Computed values

Si (elemental silicon), niobium at an interstitial site, charge +2, spin 3/2, about Td symmetry, nucleus: Si with 4 Si at 2.36 Å, 9.73 Å from the atom with the most spin, mean of 12 alike by r²SCAN on HSE06 geometries (remark: sensitive to the k-mesh; the isotropic part lacks core polarization) -> isotropic hyperfine constant a(²⁹Si) -0.93 MHz, ²⁹Si anisotropic hyperfine parameter b (with A∥ = a + 2b) -0.17 MHz
4H-carborundum, substitutional fluorine impurity at the carbon site, 4H polytype, charge +2, spin 1/2, on the quasi-cubic site of C, about Cs symmetry, nucleus: Si with 4 C at 1.87 to 1.91 Å, 2.88 Å from the atom with the most spin, mean of 2 alike by r²SCAN on HSE06 geometries (remark: this charge is never the stable one; rough, as it's sensitive to the k-mesh; the isotropic part lacks core polarization) -> isotropic hyperfine constant a(²⁹Si) -30.7 MHz, ²⁹Si anisotropic hyperfine parameter b (with A∥ = a + 2b) -1.37 MHz
β-trisilicon tetranitride, substitutional iron impurity at the silicon site, charge -2, spin 2, about Cs symmetry, nucleus: Si with 4 N at 1.65 to 1.75 Å, 3.08 Å from the atom with the most spin by r²SCAN on HSE06 geometries (remark: the isotropic part lacks core polarization) -> isotropic hyperfine constant a(²⁹Si) -1.53 MHz, ²⁹Si anisotropic hyperfine parameter b (with A∥ = a + 2b) -0.38 MHz